Simulation summary

cubic InP in F-43m, native phosphorus interstitial (P_i), charge -1, C2 symmetry, local vibrational mode: the 3rd highest of 4 found about its light atoms, in a phonon gap; DFT-r2SCAN (remark: may depend on the cell's size and k-points); squared amplitude of the mode's normalized mass-weighted eigenvector on one P atom 2.17 Å from the defect's P: 0.34; mode kinetic energy fraction on the defect P: 0.33; fraction of the mode's kinetic energy on one In atom 2.49 Å from the defect P atom: 0.07; normalised kinetic energy distribution (KED) weight of the In atom contributing more to the mode out of 2 nearby: 0.07; fraction of the mode's kinetic energy on one In atom 2.44 Å from the defect P atom: 0.04; fraction of the mode's kinetic energy on a nearby In atom (smaller contribution of 2 such atoms): 0.04
beta-Ga2O3 in C2/m, Ca on Ga's site next to a vacancy of O, on the Ga site with 6 O neighbours at a mean 2.00 Å and the O site with 3 Ga neighbours at a mean 1.87 Å, net spin 1 μB at charge 0 and 0 μB at charge -1, in a metastable form at charge 0; HISS + one-dimensional multiphonon theory with HSE06 coupling (remark: one charge is never the lowest (negative U); the host also self-traps holes; other routes probably dominate; such values missed their lab check badly, and real capture can be far faster); hole capture cross section by direct multiphonon emission at 300 K for the defect in charge state -1: 7.1e-19 cm²
ZnInGaO4 in R3m, strontium-on-gallium substitution (Sr_Ga), ordered structure, charge state -1, phonon-carrier scattering neglected, defect concentration 1×10²⁰ cm⁻³, directionally averaged; PBEsol (partly with r2SCAN force constants) + T-matrix and Boltzmann transport (remark: the same calculation in r2SCAN missed its lab check on dopants that give free carriers; the defect's scattering is probably a little low; the real, disordered material conducts heat much less well); 200 K lattice thermal conductivity: 27.5 W/mK; 400 K lattice thermal conductivity: 12.9 W/mK; 600 K lattice thermal conductivity: 8.57 W/mK
HfO2:Y (Pca2₁, 6.25% cation-site substitution, 1.56% of O sites vacant for charge balance), biaxially strained (+1%) (001) film, single Hf30Y2O63 SQS, coherent polarization reversal by exchange of the polar and nonpolar spacer layers; HSE06 on r2SCAN+rVV10 geometries (remark: not checked against measurements; may be too low, as this method's own top may lie elsewhere); ferroelectric switching barrier: 25.6 meV per formula unit
reaction Hf(NH3)Cp2* → HfCp2* + NH3* on Hf/N-terminated HfN(100); harmonic transition-state theory on r2SCAN+rVV10//rev-vdW-DF2 (remark: the same calculation in rev-vdW-DF2 missed its lab check on barriers; the saddle has no imaginary mode on a rigid slab); log10 k_fwd (s⁻¹) at 200 °C: 11.0; log10 k_fwd (s⁻¹) at 300 °C: 11.3; log10 k_fwd (s⁻¹) at 400 °C: 11.5; log10 of the reverse reaction rate per site in s⁻¹ at unit coverages and 300 °C: 9.2
vapor-phase ligand metathesis of RhH(CO)4 with Ga(CH3)3 giving Rh(CH3)(CO)4 and GaH(CH3)2; transition-state theory with Eckart tunneling on r2SCAN-D4//ωB97X-D3(BJ) (remark: not checked against measurements; a far lower saddle may exist); log₁₀ of the second-order rate constant (cm³ molecule⁻¹ s⁻¹) in the infinite-pressure limit at 100 °C: -39.7; log₁₀ of the second-order rate constant (cm³ molecule⁻¹ s⁻¹) in the infinite-pressure limit at 200 °C: -34.5; log₁₀ of the second-order rate constant (cm³ molecule⁻¹ s⁻¹) in the infinite-pressure limit at 300 °C: -31.1; log₁₀ of the second-order rate constant (cm³ molecule⁻¹ s⁻¹) in the infinite-pressure limit at 400 °C: -28.6
the aqueous cleavage of the Si-Si bond of Si(OH)3-Si(GeH3)3 (a cluster model of SiGe) by water, 3 further explicit waters, in pure water, direct path with no adduct; ωB97M-V/SMD//B3LYP-D4 (remark: this method missed its lab check); complexation free energy at 25 °C (reactant complex minus separated reactants): 4.3 kJ/mol; free-energy barrier from the infinitely separated reactants to the first TS at 25 °C (Si–O bond formation, Si–Si bond rupture and H transfer): 83.4 kJ/mol; Gibbs free energy of the intermediate (bond cleaved, new group on the central atom) relative to the separated reactants at 25 °C: 47.0 kJ/mol; ΔG of TS2 vs. separated reactants (H transfer, 25 °C): 48.4 kJ/mol; Gibbs free energy change from the separated reactants to the product complex at 25 °C: -83.5 kJ/mol
m-HfO2, complex formed by a tungsten-on-hafnium substitution and a magnesium-on-hafnium substitution (W_Hf–Mg_Hf), charge -1, spin 1/2, about C1 symmetry, nucleus: Mg with 7 O at 2.04 to 2.46 Å, part of the defect, 3.19 Å from the atom with the most spin; DFT-HSE06; ²⁵Mg quadrupolar coupling constant CQ: 5.66 MHz; electric field gradient asymmetry parameter: 0.25; N↑ − N↓ in the atom's Voronoi cell: 0.002 electrons; atomic s spin population ρs (PAW sphere): 0.001 electrons
Pd2Al3 in P-3m1, freestanding 0.52 nm thick membrane with (0001) surface orientation, made, atomic layers: 5, termination: Al on Pd (both faces), unrelaxed first interlayer spacing: 1.02 Å, temperature: 300 K, current direction: [11-20]; RPBE on rescaled r2SCAN geometries (remark: not checked against measurements); width-normalised Sharvin conductance GSh/W: 4.69 G₀/nm; area-normalized ballistic conductance: 0.695 ×10¹⁵ S/m²; ballistic conductance per unit area relative to bulk: 1.27; σ/σ_bulk (same constant τ): 1.27
pristine Ag(111), ordered monolayer of the phosphonic acid C8H19O3P (R-PO(OH)2 → RPO3* + H2, R = octyl); r2SCAN+rVV10 on rev-vdW-DF2 geometries (remark: not checked against measurements; a small difference, which magnifies errors); ΔE_rxn per additional molecule for a coverage change from 3.47 to 3.97 nm⁻² (exothermic if negative): 0.6 eV; ΔE_rxn per additional molecule for a coverage change from 3.97 to 4.63 nm⁻² (exothermic if negative): -0.1 eV
reaction AlH3(N(CH3)3)* → AlH2(N(CH3)3)* + H* on Al/Ni-terminated NiAl(110) precovered with 0.6 iPr-amd per nm², 1.64 nm² cell, iPr-amd: N,N'-diisopropylacetamidinate; optB88-vdW//rev-vdW-DF2 (remark: the same calculation in rev-vdW-DF2 missed its lab check on clean surfaces' barriers); forward activation barrier from the adsorbed reactant: 0.10 eV; transition-state energy relative to the gas-phase reactant: -1.73 eV
aqueous oxidation of the Si-Si bond of SiF-Si at a corner of a ten-atom cage cut from silicon and capped with H, as on a (111) face (a cluster model of silicon) by peracetic acid with HF, 3 more explicit waters, c(etchant) = 1 mol/L, etchant preassembled, oxidation in multiple steps; ωB97M-V/SMD//B3LYP-D4 (remark: this method missed its lab check); ΔEel(separated reactants → reactant complex): -32.6 kJ/mol; TS1 electronic energy relative to infinitely separated reactants (Si-O bond forming, 3 H transfers): 12.0 kJ/mol; electronic energy of INT (adduct) relative to infinitely separated reactants: 5.1 kJ/mol; electronic energy of the second transition state relative to the separated reactants (Si-O forms, Si-Si breaks, O-O breaks and 2 H transfers): 28.8 kJ/mol; Eel(product complex) − Eel(separated reactants): -540.3 kJ/mol